Q: What does r2SCAN+rVV10 give for a SnS-type single-layer SnSiSSe (top sublayer Si + S, bottom sublayer Sn + Se) (energy-minimized from a polar starting model) (remark: not checked against measurements; another form is lower than the polar one)?
A: The Sn-S distance (Sn with 5 neighbors) is 2.60 Å, the shortest Sn-Se distance (Sn with 5 neighbors) is 2.69 Å, the longest Sn-Se distance (Sn with 5 neighbors) is 3.51 Å, the Si-S distance (Si with 3 neighbors) is 2.36 Å and the Si-Se distance (Si with 3 neighbors) is 2.45 Å.